With PET-OMat-S+D3(BJ) (machine-learned potential), we obtain for MgZn$_5$O$_6$ in P3m1, #156 (+2% biaxial strain in the (0001) plane) an energy relative to the unstrained cell of 5.836 meV/atom and a mean in-plane stress, positive in tension of 3.785 GPa.
Calculations on Ta2O5 in Cmmm (+2% uniaxial strain along [010], other dimensions held) with PET-OMAD-S (machine-learned potential) yield an energy relative to the unstrained cell of 6.202 meV/atom and a uniaxial stress, positive in tension of 7.066 GPa.
With DFT (PBE), we obtain for In$_5$S$_5$Cl in P2$_1$/m, #11 (+0.75% biaxial strain in the (001) plane) an energy relative to the unstrained cell of 0.428 meV/atom and a mean in-plane stress, positive in tension of 0.401 GPa.
Calculations on GeGa$_2$Te$_4$ in R3m, #160 (+1.6% biaxial strain in the (0001) plane, other dimensions held) with DFT (LDA) yield an energy relative to the unstrained cell of 5.496 meV/atom and a mean in-plane stress, positive in tension of 1.970 GPa.
With PET-OMat-S (machine-learned potential), we obtain for BaCoOSe in Cmcm, #63 (+2.4% biaxial strain in the (001) plane, other dimensions held) an energy relative to the unstrained cell of 8.739 meV/atom and a mean in-plane stress, positive in tension of 2.522 GPa.
With MACE-MPA-0 (machine-learned potential), we obtain for Hf$_4$Zr$_3$Mn in Pmm2, #25 (+2.25% shear strain between [001] and [010]) an energy relative to the unstrained cell of 0.773 meV/atom and a shear stress of 0.501 GPa.
With PET-OMat-S (machine-learned potential), we obtain for Ge$_3$Si$_3$N$_8$ in P$\bar{6}$, #174 (+1% uniaxial strain along [0001]) an energy relative to the unstrained cell of 1.458 meV/atom and a uniaxial stress, positive in tension of 4.018 GPa.
With PET-MAD-S 1.6 (machine-learned potential), we obtain for SnPbSe2 in R-3m (-3.6% biaxial strain in the (10-10) plane, other dimensions held) an energy relative to the unstrained cell of 27.79 meV/atom and a mean in-plane stress, positive in tension of -4.723 GPa.
With PET-OMat-S (machine-learned potential), we obtain for niobium arsenide in I4$_1$md, #109 (+2% biaxial strain in the (110) plane) an energy relative to the unstrained cell of 14.73 meV/atom and a mean in-plane stress, positive in tension of 6.367 GPa.
Calculations on TiMoAl$_4$ in Amm2, #38 (-2% biaxial strain in the (010) plane) with EAM (force field) (remark: doubtful: it relaxed to a cell whose proportions differ from the given one's by over 8%) yield an energy relative to the unstrained cell of 2.493 meV/atom and a mean in-plane stress, positive in tension of -1.209 GPa.
With SevenNet-0 (machine-learned potential), we obtain for CoPt$_3$Al$_6$ in P3m1, #156 (+1.6% biaxial strain in the (0001) plane) an energy relative to the unstrained cell of 4.788 meV/atom and a mean in-plane stress, positive in tension of 3.023 GPa.
With PW91, we obtain for Sr2GaNbO6 in P4/mmm (+2.4% shear strain between [100] and [001]) an energy relative to the unstrained cell of 1.959 meV/atom and a shear stress of 2.009 GPa.
Calculations on InNbO$_2$S$_2$ in P2$_1$, #4 (-1.6% biaxial strain in the (001) plane) with DFT (PBEsol) yield an energy relative to the unstrained cell of 4.445 meV/atom and a mean in-plane stress, positive in tension of -2.631 GPa.
Calculations on Mo2SSeTe2 in P3m1 (-0.75% biaxial strain in the (0001) plane) with PBE+D3(BJ) yield an energy relative to the unstrained cell of 1.710 meV/atom and a mean in-plane stress, positive in tension of -1.576 GPa.
With PET-MAD-S 1.6 (machine-learned potential), we obtain for rock-salt ZrN in Fm-3m (+1% biaxial strain in the (001) plane) an energy relative to the unstrained cell of 3.919 meV/atom and a mean in-plane stress, positive in tension of 4.989 GPa.
Calculations on In$_2$GaAlSb$_4$ in P3m1, #156 (+1.2% biaxial strain in the (0001) plane) with DFT (PBEsol) yield an energy relative to the unstrained cell of 2.671 meV/atom and a mean in-plane stress, positive in tension of 1.125 GPa.